Calculated properties

When H2 adsorbed on a-Al2O3/O-Ru(EtCp)* with 7.2 OH nm⁻², formed via O-H* + Ru(EtCp)(NC4H4) → O-Ru(EtCp)* + pyrrole (A = 1.11 nm² per cell) is calculated with r2SCAN+rVV10 (remark: one patch of a glass that a learned potential made; the precursor's own reaction is doubtful; the reference surface relaxed to a lower form; the slab has a lower form), the shortest distance from the molecule's H to the surface's Ru is 1.71 Å, the elongation of the molecule's most stretched H-H bond on adsorption is 18 % and the net Bader charge of the adsorbed molecule is -0.04 e.

We ran r2SCAN+rVV10 on bis(ethylcyclopentadienyl)ruthenium adsorbed on a full inhibitor layer of aniline (bound by aniline → C6H6N* + ½ H2; 4.0 per nm²), less one molecule per cell, on Ru(0001) with a (2×2) overlayer of 0.25 ML O in hcp hollow sites (A = 1.76 nm² per cell) and found that its shortest distance from the molecule's H to the surface's Ru is 2.82 Å, its height of the precursor's Ru above the undisturbed layer's top heavy atom is -0.8 Å and its net Bader charge of the adsorbed molecule is -0.03 e.